RbKCu2O4 (#38), (001) plane strained biaxially by -1.6% | MACE-MPA-0+D3(BJ) (machine-learned potential) (remark: doubtful: it relaxed to a cell whose proportions differ from the given one's by over 8%) | average volume per atom: 17.7 Å^3/atom
MgCd4Se2Te3 (I-4m2), +0.75% uniaxial strain along [110] | LDA | average volume per atom: 30.7 Å^3/atom
Co2NiSi6 (#139), (001) plane strained biaxially by +2.4% | PBE | average volume per atom: 13.2 Å^3/atom
LiAgCl2 (R-3m), -3% uniaxial strain along [0001] | r2SCAN | average volume per atom: 19.1 Å^3/atom
PbTiCSn (#156) | PET-OMat-S (machine-learned potential) | average volume per atom: 21.5 Å^3/atom
HfTiN2 (#187) | PBEsol | average volume per atom: 10.4 Å^3/atom
Pt2PdNiSi4 (#6), (100) plane strained biaxially by -1% | PBEsol | average volume per atom: 13.9 Å^3/atom
HfZrSe3Te (P3m1), -1.5% biaxial strain in the (0001) plane | rev-vdW-DF2 | average volume per atom: 25.6 Å^3/atom
SbVBr8 (P2), -4.5% biaxial strain in the (010) plane | SevenNet-l3i5+D3(BJ) (machine-learned potential) | average volume per atom: 29.7 Å^3/atom
In2ScAlN4 (#8), +2% [100] uniaxial strain | AM05 | average volume per atom: 13.9 Å^3/atom
TiMnB3C (#55) | PBE | average volume per atom: 8.1 Å^3/atom
TiTaWVC2 (#6) | r2SCAN | average volume per atom: 12.5 Å^3/atom
Cu2Al3 (#164), (0001) plane strained biaxially by +0.8% | r2SCAN | average volume per atom: 14.7 Å^3/atom
B2NP (P3m1) | PET-OMat-S (machine-learned potential) | average volume per atom: 8.8 Å^3/atom
GaAlPSb (#25) | LDA | average volume per atom: 23.8 Å^3/atom
In4GaP3As2 (#160), (0001) plane strained biaxially by +2.4% | PBEsol | average volume per atom: 26.3 Å^3/atom